{"formula": "In6Te2Se3S", "sg": "Cm, #8", "xc": "PBE+D3(BJ)", "lattice constant a [Å]": 17.09, "lattice constant b [Å]": 4.095, "lattice constant c [Å]": 12.56, "density [g/cm³]": 5.485, "mean distance to the nearest neighbour [Å]": 2.659, "β of the conventional cell [°]": 123.3}